DFT results

Compound  Symmetry  Case  Functional  Result
C11H7N  P21  +2.25% biaxial strain in the (001) plane  HSE06+D3(BJ)  calculated smallest valence-to-conduction band gap at the same k-point 3.506 eV; harmonic average of the effective mass of holes over crystal directions 2.715 m_e
monoclinic TaOI3  C2/m  -  HSE06+D3(BJ)  calculated smallest valence-to-conduction band gap at the same k-point 1.831 eV
triclinic C31H27NO  P1  -  DD-RSH-CAM  calculated smallest valence-to-conduction band gap at the same k-point 4.337 eV
trigonal Sr2SH2  P-3m1  +4.5% shear strain between [1-100] and [0001]  HSE06  calculated smallest valence-to-conduction band gap at the same k-point 4.048 eV; median optical transition energy E_med 7.887 eV; elastic strain energy 4.383 meV/atom; τ_shear 1.482 GPa